Task: estimate the transition-state theory on r²SCAN+rVV10 result for a single Al adatom at an A-type step on Al(111) with Ta in every other edge site (remark: this method missed its lab check on barriers; a lower route may have been missed; a lower site may have been missed; the adatom is metastable, as it's lower once it enters or rearranges the surface; the added element's arrangement is assumed).
Answer: edge-diffusion jump rate per path along the base of the step at 25 °C 0.00081 s⁻¹, edge-diffusion jump rate per path along the base of the step at 100 °C 1.3 s⁻¹, edge-diffusion jump rate per path along the base of the step at 250 °C 5700 s⁻¹ and edge-diffusion jump rate per path along the base of the step at 400 °C 600000 s⁻¹

Q: What does transition-state theory on r²SCAN+rVV10 with PBEsol's prefactor give for a single Bi adatom at an A step (with a square microfacet) of Pt(111) (remark: this method missed its lab check on barriers; the slab's magnetism may be an artefact)?
A: The edge-diffusion jump rate per path along the base of the step at 25 °C is 2400 s⁻¹, the edge-diffusion jump rate per path along the base of the step at 100 °C is 150000 s⁻¹, the edge-diffusion jump rate per path along the base of the step at 250 °C is 1.7e+07 s⁻¹ and the edge-diffusion jump rate per path along the base of the step at 400 °C is 2.2e+08 s⁻¹.